DFT results

crystal & theory & remark & adsorption energy from the free atom (negative if bound) [eV] \\
\hline
a single Ir adatom on fcc Co(100) & RPBE & the same calculation in r2SCAN+rVV10 missed its lab check on metal adatoms & -5.591 \\
a single Mo adatom on one layer of pseudomorphic Pt on Ru(0001) & RPBE & the same calculation in r2SCAN+rVV10 missed its lab check on metal adatoms; the added element's arrangement is assumed & -2.826 \\
single Ru adatom on Cu(100) with Pt in a quarter of its top layer & GGA-PBEsol & the same calculation in r2SCAN+rVV10 missed its lab check on metal adatoms; the adatom is metastable, as it's lower once it enters or rearranges the surface; the added element's arrangement is assumed & -4.671 \\
single Mo adatom on Ta(110) with Bi in a quarter of its top layer & GGA-PBEsol & the same calculation in r2SCAN+rVV10 missed its lab check on metal adatoms; the adatom is metastable, as it's lower once it enters or rearranges the surface; the adatom is partly embedded, or the surface buckles under it; the added element's arrangement is assumed & -5.102 \\
single Ti adatom on clean Si(100)-p(2×2) with buckled dimers & GGA-PBEsol & the same calculation in r2SCAN+rVV10 missed its lab check on metal adatoms & -5.981 \\
one adsorbed Fe atom on the bare (100) surface of TiN & rev-vdW-DF2 & the same calculation in r2SCAN+rVV10 missed its lab check on metal adatoms & -2.546 \\
a single Ag adatom on Ag(100) & RPBE & the same calculation in r2SCAN+rVV10 missed its lab check on metal adatoms & -1.672 \\
individual Ir atom on the (110) surface of Mo & GGA-PBEsol & the same calculation in r2SCAN+rVV10 missed its lab check on metal adatoms & -8.156 \\